DFT results

methylated amorphous SiO₂ as a model for SiOCH, with 2.8 Si–CH₃ nm⁻² and 1.4 OH nm⁻², reaction O-[C3H9Si]* + NiCp2 → O-Ni(C5H5)* + [C3H9Si]C5H5 (NiCp2 = bis(cyclopentadienyl)nickel) at a full inhibitor layer of (dimethylamino)trimethylsilane (bound by SiMe3(NMe2) + H* → SiC3H9* + C2H7N; 0.7 per nm²), A = 1.45 nm², P = 10 Pa by transition-state theory on r2SCAN+rVV10 (remark: not checked against measurements; an unconfirmed saddle; its electronic state is in doubt; one patch of a glass that a learned potential made; the slab may have a lower form; with estimated vibrations) => log10 of the prefactor of the reaction from the adsorbed state in s⁻¹ (250 °C) 12.2, log10 of the rate constant of the reaction from the adsorbed state in s⁻¹ (250 °C) -14.2
(0001) surface of wurtzite CoO bearing 5.7 bridging OH groups per square nanometre, representing cobalt native oxide, bis(ethylbenzene)molybdenum adsorbed, lateral cell area: 1.40 nm² by transition-state theory on optB88-vdW//r2SCAN+rVV10 (remark: not checked against measurements; this method nearly closes the oxide's gap) => Arrhenius activation energy of molecular desorption (250 °C) 1.12 eV, log10 of the rate constant of molecular desorption in s⁻¹ (150 °C) 5.0, log10 of the rate constant of molecular desorption in s⁻¹ (250 °C) 7.5, log10 of the rate constant of molecular desorption in s⁻¹ (350 °C) 9.3, log10 of the rate constant of molecular desorption in s⁻¹ (450 °C) 10.5
amorphous HfO₂ with 6.7 OH/nm², reaction O-H* + Hf(NEtMe)4 → O-Hf(NEtMe)3* + HNEtMe (Hf(NEtMe)4 = tetrakis(ethylmethylamido)hafnium), A = 1.19 nm², P = 10 Pa by transition-state theory on rev-vdW-DF2//r2SCAN+rVV10 (remark: this method missed its lab check on sticking probabilities; an upper limit; crowded by its periodic images; includes a rearrangement of the surface; one patch of a glass that a learned potential made) => log10 of the net rate per site in s⁻¹, ignoring competing reactions (150 °C) 4.1, log10 of the net rate per site in s⁻¹, ignoring competing reactions (250 °C) 4.1, log10 of the net rate per site in s⁻¹, ignoring competing reactions (350 °C) 4.0, log10 of the net rate per site in s⁻¹, ignoring competing reactions (450 °C) 3.9
bare (0001) face of ruthenium, reaction HfCp(NMe2)3 → Hf(C5H5)(NMe2)2* + NMe2* (HfCp(NMe2)3 = (cyclopentadienyl)tris(dimethylamido)hafnium) at a full inhibitor layer of octylphosphonic acid (bound by OctPO3H2 → PC8H18O3* + ½ H2; 5.7 per nm²), less one molecule per cell,, A = 1.57 nm², P = 10 Pa by transition-state theory on rev-vdW-DF2//r2SCAN+rVV10 (remark: not checked against measurements; a surface atom is drawn up, over an unknown barrier; from a constrained structure, not a true saddle; the reference layer relaxed to a lower form; with estimated vibrations) => log10 of the rate constant of the reaction from the adsorbed state in s⁻¹ (250 °C) -69.0